Calculated properties

* TiCuAl₂ [Fm3̄m]: WC density of electronic states g(E) within roughly 0.2 eV on either side of the Fermi level 0.854 states/eV per atom, mean Fermi velocity ⟨vF⟩ 2.808 10⁵ m/s
* Sn₂Ge₃S₂Se₃ [R3m], at p = 2 GPa: r2SCAN+rVV10 average volume per atom 22.5 A^3/atom
* Fr2HfF6 [P-3m1]: DFT (PBEsol) Hill shear modulus 9.68 GPa, aggregate Young's modulus Y (VRH) 25.28 GPa, elastic tensor component C11 39.46 GPa, elastic tensor component C12 18.44 GPa, elastic tensor component C13 14.61 GPa
* AuF₂ [Cmce], +2% axial strain in the [001] direction: BEEF-vdW (remark: doubtful: it relaxed to a cell whose proportions differ from the given one's by over 8%; without LO-TO splitting) top zone-centre optical mode 440 cm⁻¹